DFT results

Compound & Space group & Case & Theory & Remark & Result \\
\hline
reaction Ir(EtCp)(cod)* → Ir(cyclo[CCH2CH2CHCHCH2CH2CH])(EtCp)* + H* on Ir(111) & - & cod: 1,5-cyclooctadiene & r2SCAN+rVV10//rev-vdW-DF2 & the same calculation in rev-vdW-DF2 missed its lab check & activation barrier from the adsorbed reactant 0.40 eV; energy of the transition state relative to the gas-phase reactant -1.25 eV \\
elemental tantalum & Im-3m, no. 229 & Mo_Ta at the unstable stacking fault along the 1/2[1-11] slip path on (110) & PBEsol on r2SCAN geometries & not checked against measurements & segregation energy (on the site nearest the fault plane, negative if bound) 0.213 eV; segregation energy (on the lowest site near the fault, negative if bound) 0.003 eV \\
diamond (carbon) & - & F in an interstitial position, neutral charge state, 1 unpaired electron, defect concentration 1 × 10²⁰ cm⁻³ & HSE06 (partly with r2SCAN force constants) + T-matrix and Boltzmann transport & the same calculation in r2SCAN missed its lab check; leaves out scattering by the defect's spin or reorientation; from a small supercell, whose images affect the defect strongly; rough, as an atom is too loosely held to be harmonic & lattice thermal conductivity at 200 K 1210 W/(m K); lattice thermal conductivity at 400 K 752 W/(m K); lattice thermal conductivity at 600 K 591 W/(m K) \\
clean Si(001)-(2×1) & - & reaction InCH3(g) → InCH3* (adsorption of a growth species), in-plane supercell area 2.36 nm² & r2SCAN+rVV10 & not checked against measurements & adsorption energy (negative if bound) -2.33 eV \\
O vacancy near the amorphous Al2O3/amorphous In3GaZn2O8 interface & - & 1.2 Å from interface 1 in a-Al2O3, coordinated by 3 Al & hybrid DFT (HSE06) & one site in one model & net spin moment (charge state +2) 0.00 μB; shortest distance across the vacancy, Al-Al (charge state +2) 4.20 Å \\
clean (110)-oriented NiAl surface & - & surface Ni atom (bonded to 6 Al and 4 Ni, and to C of the adsorbate; 0.1 Å below the adsorbate-free surface's top heavy atom; one of 2 alike) beside reacted InMe3 (split into C2H6In (on Al and Ni) and CH3 (on Al and Ni)), coverage 1.08 × 10¹⁴ cm⁻² & r2SCAN ΔSCF on r2SCAN+rVV10 geometries & its lab check passed, but had no case like this; other products may be lower & core-level Ni 2p3/2 binding energy (from the Fermi level, calibrated to one measured line) 852.60 eV; core-level Ni 2p3/2 binding-energy shift (relative to the substrate's own line) -0.27 eV; initial-state part of the Ni 2p3/2 shift (relative to the substrate's own line) -0.20 eV; final-state (screening) part of the Ni 2p3/2 shift (relative to the substrate's own line) -0.07 eV \\
gaseous RuF6 & - & name: ruthenium hexafluoride & ωB97M-V//ωB97X-D3(BJ) & - & change in the anion's energy on relaxing from the neutral's geometry -0.33 eV \\
free-standing (010) slab of nonpolar orthorhombic (Pbcn) Hf0.5Zr0.5O2 with 6 cation layers & - & indexed using lattice parameters 4.9, 5.7 and 5.2 Å, alternating planes of hafnium and zirconium, uptake of 2 H2O per 26 Å² cell on each face & r2SCAN+rVV10 & not checked against measurements; it may have no barrier to the lower form; sensitive to the arrangement of H; only metastable & mean bond length in cation layer 1 (counted from the face with the higher vacuum level) 2.085 Å; mean bond length in cation layer 2 (counted from the face with the higher vacuum level) 2.089 Å; mean bond length in cation layer 3 (counted from the face with the higher vacuum level) 2.089 Å; mean bond length in cation layer 4 (counted from the face with the higher vacuum level) 2.089 Å; mean bond length in cation layer 5 (counted from the face with the higher vacuum level) 2.088 Å; mean bond length in cation layer 6 (counted from the face with the higher vacuum level) 2.087 Å \\
gas-phase ligand exchange SiCl4 + SiH2Cl2 → SiHCl3 + SiHCl3 & - & - & transition-state theory with Eckart tunneling on PBE0-D3(BJ)//ωB97X-D3(BJ) & not checked against measurements & log10 of the rate constant in cm³ molecule⁻¹ s⁻¹ (100 °C, high-pressure limit) -38.2; log10 of the rate constant in cm³ molecule⁻¹ s⁻¹ (200 °C, high-pressure limit) -33.2; log10 of the rate constant in cm³ molecule⁻¹ s⁻¹ (300 °C, high-pressure limit) -30.0; log10 of the rate constant in cm³ molecule⁻¹ s⁻¹ (400 °C, high-pressure limit) -27.7 \\
P42/nmc Hf0.5Zr0.5O2 containing 3.12 cation% La, 3.12 cation% Gd and compensating vacancies on 1.56% of O sites & - & fully relaxed, single Hf15Zr15LaGdO63 SQS & hybrid DFT (HSE06) & the same calculation in r2SCAN+rVV10 missed its lab check; the tetragonal cell is distorted, and is tetragonal only on average; the cell is held, and may deform if free; linear only in small fields & mean static permittivity (at fixed strain) 37.2; lowest principal static permittivity (at fixed strain) 21.1; middle principal static permittivity (at fixed strain) 38.7; highest principal static permittivity (at fixed strain) 51.9 \\
Mo(110), with half a layer of O in threefold hollows (2×1) & - & surface Mo atom (bonded to O and 10 Mo, and to C of the adsorbate; 1.1 Å below the adsorbate-free surface's top heavy atom; one of 2 alike) beside reacted GaMe3 (split into C2H6Ga (on O) and CH3 (on Mo)), coverage 0.89 per nm² & RPBE ΔSCF on r2SCAN+rVV10 geometries & its lab check passed, but had no case like this; other products may be lower & core-level Mo 3d5/2 binding energy (from the Fermi level, calibrated to one measured line) 228.11 eV; core-level Mo 3d5/2 binding-energy shift (relative to the substrate's own line) 0.22 eV \\
Br loss from AlFBr2⁺ to give AlFBr⁺ in the gas phase & - & - & ωB97M-V//ωB97X-D3(BJ) & not checked against measurements & dissociation energy at 0 K 1.41 eV \\
the gas-phase protolysis Ir(acac)(CO)2 + HN(CH3)2 → Ir(N(CH3)2)(CO)2 + Hacac & - & Hacac: acetylacetone (enol), acac: acetylacetonate & PW6B95-D3(BJ)//ωB97X-D3(BJ) & the same calculation in ωB97M-V missed its lab check on activation energies; the saddle lies below the separated products; a lower saddle may exist & activation enthalpy at 298 K (from separated reactants, singlet path) 95.1 kJ/mol \\
a-InGaO (In:Ga = 2:1) & - & Ga atom (bonded to 4 O; 3.51 Å from the defect) at an O vacancy (charge +2; the missing O was bonded to 3 In and 1 Ga; nearest metals In at 2.1 Å, Ga at 2.1 Å, In at 2.4 Å, In at 2.7 Å and Ga at 3.1 Å) & DFT (r2SCAN) & not checked against measurements; a learned potential made the glass; without the cell's charged background, about 0.2 eV higher per unit of positive charge; with the core hole its sign may differ & initial-state Ga 1s binding-energy shift (relative to its element's mean in the defect-free film) 0.67 eV; initial-state Ga 1s binding-energy shift (relative to the same atom without the defect) 0.58 eV \\
bare W(110) & - & tris(dimethylamino)silane adsorbed on a full inhibitor layer of aniline (bound by aniline → C6H6N* + ½ H2; 2.0 per nm²), less one molecule per cell,, 1.48 nm² cell & transition-state theory on optB88-vdW//r2SCAN+rVV10 & not checked against measurements; with estimated vibrations & Arrhenius activation energy of molecular desorption (250 °C) 1.33 eV; log10 of the rate constant of molecular desorption in s⁻¹ (150 °C) 5.2; log10 of the rate constant of molecular desorption in s⁻¹ (250 °C) 8.3; log10 of the rate constant of molecular desorption in s⁻¹ (350 °C) 10.3 \\
polar orthorhombic (Pca21) ZrO2 with La on 12.5% of the cation sites and compensating vacancies on 3.12% of the O sites, with the dopants filling adjacent cation planes in turn, normal to the polar phase's b axis & - & stress-free, Zr28La4O62 cell & r2SCAN+rVV10 & not checked against measurements & Hill bulk modulus 190 GPa; Hill shear modulus 83 GPa \\